We ran DFT-r2SCAN on LaNiAuAl5 in #44 and found that its average volume per atom is 18 Å^3/atom.
When Y8RhZn2 in #12 is calculated with DFT-r2SCAN, the DOS at the Fermi level is 0.60 per eV per atom.
When Li3SrCrN3 in #148 is calculated with DFT-HSE06, the maximum absolute local magnetic moment on Cr (atomic-sphere integration) is 0.67 μB.
When LiTeO2Cl in #11 is calculated with r²SCAN+rVV10, the O 2p orbital occupancy per atom is 5.0 and the VBM-referenced center of mass of the occupied O 2p partial DOS is -3.03 eV.
When YMnAlS4 in #74 is calculated with DFT-HSE06, the calculated minimum direct band gap is 1.51 eV.
We ran r²SCAN+U+rVV10 on Tl2CuCrBr6 in #225 and found that its unsigned quadrupole coupling constant (QCC) of Br is 232 MHz and its highest nuclear quadrupole resonance frequency of bromine is 116 MHz.
When Zr3Cu2AuAl3 in #189 is calculated with DFT-r2SCAN, the stiffness matrix element C11 is 224 GPa, the stiffness matrix element C12 is 76.3 GPa, the stiffness matrix element C13 is 102 GPa, the stiffness matrix element C33 is 210 GPa and the stiffness matrix element C44 is 99.4 GPa.
When Ca2ZnGa6 in #12 is calculated with DFT-r2SCAN, the color coordinate L* is 86, the a* (CIELAB colour) is 1, the b* coordinate in CIELAB colour space is 1 and the chroma in the CIE L*a*b* colour space is 1.